Calculated properties

cubic Ca3SbBr3 (Pm-3m) was studied in r2SCAN + SOC, where its conduction spin splitting coefficient α equals 0.00 eV Å.
Within r2SCAN + SOC, cubic CaZrF6 (Fm-3m) is found to have a conduction spin splitting coefficient α of 0.00 eV Å.
Within r2SCAN + SOC, cubic Ca3PCl3 is found to have a conduction spin splitting coefficient α of 0.00 eV Å.
Within r2SCAN + SOC, cubic K2HfWO6 (Fm-3m) is found to have a conduction spin splitting coefficient α of 0.00 eV Å.
Within r2SCAN + SOC, cubic Rb2NaScBr6 (Fm-3m) is found to have a conduction spin splitting coefficient α of 0.00 eV Å.
rhombohedral Li3Sc3HfSe8 (R-3m) was studied in r2SCAN + SOC, where its conduction spin splitting coefficient α equals 0.00 eV Å.
SrCa3O4 (Pm-3m) was studied in r2SCAN + SOC, where its conduction spin splitting coefficient α equals 0.00 eV Å.
cubic K2LiScBr6 (Fm-3m) was studied in r2SCAN + SOC, where its conduction spin splitting coefficient α equals 0.00 eV Å.
cubic Sr2TiGeO6 (Fm-3m) was studied in r2SCAN + SOC, where its conduction spin splitting coefficient α equals 0.00 eV Å.
LiTaF6 (Fm-3m) was studied in r2SCAN + SOC, where its conduction spin splitting coefficient α equals 0.00 eV Å.